alpha-HgS; DFT (LDA); theoretical lowest direct bandgap: 1.534 eV; vs experiment: band gap = 2.0 eV (α (cinnabar, hexagonal))